Simulation summary

Ga2BaSb2 (No. 166) was studied in r²SCAN+rVV10, where its shortest Ga–Ga distance equals 2.43 Å, its minimum gallium–antimony bond distance d_min equals 2.73 Å and its minimum barium–antimony bond distance d_min equals 3.47 Å.
Within r²SCAN, Cu2Y2La (No. 127) is found to have a lanthanum 5d occupation number per atom of 2.7, an occupied La 5d band centre relative to E_F of -1.25 eV, a lanthanum 4f occupation number per atom of 0.1, an occupied La 4f band centre relative to E_F of -0.89 eV, an yttrium 4d occupation number per atom of 2.0 and an occupied Y 4d band centre relative to E_F of -1.60 eV.
Co5NiMgO12 (No. 1) was studied in r²SCAN+U+rVV10, where its in-plane electron mass equals 14 mₑ, its electron effective mass for density of states calculations equals 13 mₑ, its N_c at 300 K equals 1.2e+21 cm⁻³, its separation between the lowest conduction band and the next one of the same spin equals 0.07 eV, its hole effective mass equals 9.1 mₑ and its in-plane effective mass of holes equals 6.4 mₑ.
Within r²SCAN, Pb4Ti6Zr (No. 166) is found to have a plasma energy ħω_p of 1.42 eV, a square root of the mean-square Fermi velocity of 1.69 ×10⁵ m/s, a bulk resistivity × electron mean free path of 44.7 ×10⁻¹⁶ Ω m², a smallest intraband plasma frequency of 1.02 eV, an ω_p,max of 1.58 eV and a ρλ product along the best axis of 37.4 ×10⁻¹⁶ Ω m².
Cr2DySi2 (No. 139) was studied in r²SCAN, where its unscreened Drude plasma frequency ħω_p equals 3.09 eV, its minimum unscreened ħω_p over polarizations equals 2.66 eV, its energy of the lowest-lying plasmon equals 17.12 eV, its solar absorptance of an opaque sample equals 51 %, its T_vis of a 10 nm film equals 23 % and its width of the hyperbolic frequency range equals 0.00 eV.
Within r²SCAN, Cu2YCa (No. 123) is found to have a Ca 3d partial density of states at the Fermi level per eV per Ca atom of 0.63, an Y 4d partial density of states at the Fermi level per eV per Y atom of 1.00 and a Cu 3d partial density of states at the Fermi level per eV per Cu atom of 0.098.
Within r²SCAN+U+rVV10, MnOHBr (No. 186) is found to have a main component V_zz of the EFG tensor at Br of 10.3 ×10²¹ V/m², an asymmetry parameter η of the Br EFG tensor of 0.00, a magnitude of the Br quadrupole coupling constant of 77.0 MHz and a highest Br NQR frequency of 38.5 MHz.
ZnN4H8Te (P21) was studied in r²SCAN+rVV10, where its valence-band separation E_v1 − E_v2 equals 0.00 eV.
Within r²SCAN, Y4As2PS (No. 10) is found to have a Bader volume averaged over Y sites of 15.4 Å³, a Bader volume averaged over As sites of 32.6 Å³, a Bader volume averaged over P sites of 31.3 Å³ and a Bader volume averaged over S sites of 28.8 Å³.
InCuPd2Sc4 (No. 166) was studied in r²SCAN, where its formation enthalpy equals -0.64 eV per atom.
Within r²SCAN, ZnCuV (No. 107) is found to have a net magnetization of 0.00 μB per atom.
Within r²SCAN+rVV10, PtCeSb (No. 216) is found to have a Ce local moment of 0.91 μ_B.